Simulation summary

According to PBEsol ΔSCF on r²SCAN+rVV10 geometries, a C atom (in C8H13HfO; bonded to H, 2 C and Hf; one of 4 alike) of the adsorbed product of the step O-H* + Hf(MeCp)2Me(OMe) → O-Hf(MeCp)Me(OMe)* + MeCpH on (101)-oriented α-cristobalite SiO2 with a single-silanol surface concentration of 4.9 × 10¹⁴ cm⁻² (surface coverage 0.61 nm⁻²) (remark: its lab check passed, but had no case like this; the product may have lower forms) has a C 1s BE (vs. E_vac of the adsorbate-free surface, one-point calibration to experiment) of 290.10 eV.